{"compound": "α-cristobalite SiO₂(101) with a single-silanol density of 4.9 nm⁻²", "system": "band of the bend of OH bonded to Si and Y (one mode per cell) at the reacting site before the step Y-O-H* + HfCl4 → Y-O-HfCl3* + HCl (earlier: YCp3 binds at O-H and loses Cp as CpH, then H2O replaces the grafted group's Cp with OH, releasing CpH (twice)), 1.6 nm² cell", "method": "r²SCAN+rVV10", "remark": "one OH had gained or lost an atom beforehand, which the equation doesn't show; noisy force constants", "band composition (share of the assigned motion) [%]": 78}